crystal	space group	system	functional	remark	result
pristine (111) facet of Cu	-	ordered monolayer of the thiol C2H6S (R-SH → RS* + ½ H2, R = ethyl)	optB88-vdW on rev-vdW-DF2 geometries	not checked against measurements; without the metal adatoms that real thiolates bind; a small difference, which magnifies errors	reaction energy per added molecule (on going from 3.64 to 4.55 per nm², negative if favourable) -1.4 eV; reaction energy per added molecule (on going from 4.55 to 5.21 per nm², negative if favourable) -1.0 eV
Mg-doped wurtzite ZnO with Mg on 33.3% of cation sites	-	uniform switching path through layered-hexagonal, (0001) film, ε_biax = +1%, one quasirandom Zn32Mg16O48 cell	DFT-PBEsol	-	spontaneous polarization (half the charge switched along c) 78.1 μC/cm²
4H-carborundum	P63mc, No. 186	B dopant on a Si site next to interstitial C, 4H polytype, charge +1, on the Si site with 4 C at 1.88 to 1.89 Å, atom: Si with 4 C at 1.88 to 2.03 Å, 3.1 Å from the defect	r2SCAN ΔSCF	such values missed their lab check; the frozen core may make Si's shifts 10 to 20% too large	core-level Si 2p binding-energy shift (relative to the same site in the perfect crystal) 0.62 eV; core-level Si 2p binding-energy shift (relative to the mean over Si's sites in the perfect crystal) 0.64 eV; initial-state part of the Si 2p shift (relative to the same site in the perfect crystal) 0.70 eV; final-state (screening) part of the Si 2p shift (relative to the same site in the perfect crystal) -0.08 eV
a-HfO2 on a-SiO2	-	O atom (bonded to 3 Hf at 2.02 to 2.40 Å; 3.8 Å from the defect's centre; 4.3 Å into the amorphous HfO2 from the interface) at a regular Hf atom (as a self-trapping site) (charge -1; spin moment 1 μB; 2.0 Å into the amorphous HfO2 from the interface) in a stack	DFT-HSE06	one small model of the interface; includes a wider rearrangement of the stack	intrinsic-atomic-orbital (IAO) charge of O (ground state) -0.80 e
amorphous oxide with a metal composition of In:Ga:Zn = 5:1:3	-	O atom (neighbours Zn at 1.99 Å (which has 4 O), In at 2.13 Å (6 O), In at 2.21 Å (5 O), In at 2.31 Å (6 O)), defect-free, melt-quenched sample 2	DFT-r2SCAN	not checked against measurements; a learned potential made the glass	initial-state O 1s binding-energy shift (relative to its element's mean in the defect-free film) -0.12 eV
interstitial H in a stack of monoclinic HfO2(010) between W(110) electrodes with 5.6 more O per nm²	-	3.3 angstrom beneath interface no. 1 within the electrode, 9.4×10¹³ per square centimetre	DFT-PBEsol	one site in one model; not checked against measurements	formation energy at the electrode's Fermi level (against H2 molecules) 0.58 eV
the gas-phase dissociative ionization e⁻ + SiMe3F → SiMe3⁺ + F + 2 e⁻	-	-	r2SCAN-D4//ωB97X-D3(BJ)	not checked against measurements	thermochemical threshold energy at 0 K 13.01 eV
equilibrium in water between reactants [Au(H2O)2]⁺ + NH3 and products [Au(NH3)(H2O)]⁺ + H2O	-	-	r2SCAN-D4/SMD//B3LYP-D4 with no outer waters	the same calculation in ωB97M-V/SMD missed its lab check; the method's mean absolute error on like measurements is 8.8 log units	log10 of the binding constant at 25 °C 16.5
Cl replacing Si at a (011) twin boundary in NiSi (MnP-type)	-	boundary loaded with 1.51 solute atoms per nm²	r2SCAN + Landauer transport	this method missed its lab check on pure metals' clean boundaries; may not be converged	specific resistance added to the clean boundary's 0.2 fΩ m²; specific resistance 2.04 fΩ m²; mean electron reflection probability 53.4 %; Landauer conductance per area 0.2622 ×10¹⁵ S/m²
Al2SiO5 glass	-	reaction Al-O + H2O → Al-OH + H-O of one molecule with one Al-O bond, attack at the Al of one AlO4 unit, 1.81 Å bond taken as typical, leaving O shared by 3 Al at 110° and 115° to this bond	r2SCAN+rVV10	a learned potential made the glass; other bonds change too	zero-point correction to the energy of the molecule beside the bond before it reacts (relative to the free gas and the empty glass) 0.14 eV
perovskite PbTiO3	-	(001) film at +3% biaxial strain, space group Pmc21, pseudocubic axes a ≤ b	DFT-PBEsol	the same calculation in PBEsol on the r2SCAN+rVV10 structure missed its lab check; functionals give different space groups	optical permittivity along a 6.87; optical permittivity along b 6.87; optical permittivity along c 7.32
amorphous In-Ga-O with In:Ga = 1:2	-	O atom (neighbours Ga at 1.89 Å (which has 4 O), Ga at 1.90 Å (5 O), In at 2.11 Å (5 O); 2.44 Å from the defect) at interstitial H (charge 0; as H on metal; nearest metals Ga at 2.1 Å, Ga at 2.5 Å, In at 2.5 Å, Ga at 2.6 Å and Ga at 3.1 Å)	DFT-r2SCAN	a learned potential made the glass; this form is never the stable one in HSE06	net s spin on the atom (in its PAW sphere) 0.003 electrons; net p spin on the atom (in its PAW sphere) 0.060 electrons
hydroxylated monoclinic ZrO2(-111), with 4.5 bridging OH per nm²	-	band of the bend of OH bonded to two Zr (the 4th highest in wavenumber of 4 such; one mode per cell) at the reacting site after the step O-H* + MoO2Cl2 → O-MoO2Cl* + HCl, 1.3 nm² cell	r2SCAN+rVV10	not checked against measurements; the product may have lower forms	infrared intensity (per cell, field normal to the surface) 18 km/mol
the Σ3 (22-1)/(001)[1-10] asymmetric tilt grain boundary in CsCl-type IrAl	-	-	DFT-r2SCAN	not checked against measurements	work of separation 3.90 J/m²
cubic Y2O3	Ia-3	interstitial H, charge +1, C1 symmetry, local vibrational mode: the highest of 3, mainly a stretch of O-H	PBEsol at r2SCAN's lattice	rough, as the stretch pulls hard on its neighbours	harmonic wavenumber 3006 cm-1
the gas-phase dissociative electron attachment e⁻ + MoCl5(OMe2) → MoCl5⁻ + Me2O	-	-	B2GP-PLYP-D3(BJ)//ωB97X-D3(BJ)	not checked against measurements	thermochemical threshold energy at 0 K -3.26 eV
CH3N(C)CH2 on Ni-terminated delta-Ni2Si(100) (axes b < a < c)	-	-	r2SCAN+rVV10//rev-vdW-DF2	the same calculation in rev-vdW-DF2 missed its lab check	formation energy (against CH4(g), NH3(g) and H2(g)) 4.31 eV
intralayer Al interstitial in free-standing monolayer 2H-WSe2	-	-	DFT-HSE06	the same atoms are lower as another defect; not checked against measurements	formation energy when neutral (from fcc Al) 4.45 eV
amorphous Si3N4 with 4.3 NH2 and 4.3 NH per nm²	-	etch step (*N)2(*NH)Si(NH2) + HF(g) + HF(g) → (*N)(*NH)SiF(NH2) + *NH + HF(g) (HF breaking the Si-N back bond (to *N), with a second HF as the proton's relay), at the Si that starts bonded to N at 1.71, N at 1.71, N at 1.81 and N at 1.85 Å, whose 1.81 Å bond breaks, 1.16 nm² cell	HSE06-D3(BJ)//r2SCAN+rVV10	not checked against measurements; one patch of a glass that a learned potential made; one site of one small amorphous model; the surface is metastable, as it has a lower form	reaction energy (from the separated reactants to the separated products, at the best site found) -2.18 eV
ring-opening of surface-bound cyclo[CCHCHCHCH] into CHCHCHCCH* on the hafnium/nitrogen-terminated (100) facet of HfN	-	-	optB88-vdW//rev-vdW-DF2	the same calculation in rev-vdW-DF2 missed its lab check; the program warned about an electronic state	activation barrier from the adsorbed reactant 1.87 eV
ordinary-density a-SiO2 constructed with a bond-switching algorithm	-	one Ar atom, deepest energy well in a single cell, centered 2.89 Å from the closest atom of the undisturbed matrix, with a closest contact of 2.98 Å between Ar and O	r2SCAN+rVV10	not checked against measurements; the glass is a bond-switching model	solution energy (from the free gas, negative if bound) -0.18 eV; zero-point correction to the solution energy 0.01 eV
an N dangling bond (backed by two Si) near the interface of Si3N4 on Si(001)	-	0.1 Å into the amorphous Si3N4 from interface 1, total charge 0, reaction: N• + H2 → N-H + H	DFT-r2SCAN	one path at one site in one model; the released atom ends up bonded, not free; a carrier stays in the bands, so the reacting atoms have another charge; not checked against measurements	forward barrier 0.58 eV; reverse barrier 1.34 eV; reaction energy (final less initial state) -0.76 eV
elementary step SiClCH3(ad) → CH3(ad) + SiCl(ad) on TiSi(210) terminated by Si atoms (axis order b < c < a)	-	-	rev-vdW-DF2	this method missed its lab check	activation barrier from the adsorbed reactant 1.24 eV
atomic Rh adsorbed on Rh(111) precovered with 7.9 CO per nm²	-	in-plane cell area 1.01 nm²	r2SCAN+rVV10//rev-vdW-DF2	the same calculation in rev-vdW-DF2 missed its lab check on clean surfaces; the slab's lower magnetic state isn't used	formation energy (against Rh(s)) 1.33 eV; change in adsorption energy from the clean surface (positive if weaker) -0.29 eV